compound; space group; case; functional; result
tetragonal Al₃As₂CuS₂; P-4m2, #115; -; GGA-PBEsol; lowest Γ-point phonon frequency excluding acoustic modes (imaginary reported as negative) 65.61 cm⁻¹
Ni2AuSn; F-43m; on the lattice of Ni2CuSn; r2SCAN meta-GGA; "density of states within about 0.2 eV of the Fermi energy 0.479 states/eV per atom; ⟨vF⟩ 7.207 10⁵ m/s; highest spin moment of any atom 0.000 μ_B"
rhombohedral Pd₃Sc₄; R-3m, #166; -; HSE06 hybrid DFT; computed VBM–CBM gap 0.00 eV
monoclinic Ge₂PbSnTi₄; P2/m, #10; -; MACE-MPA-0 (machine-learned potential); E_f -0.24 eV atom⁻¹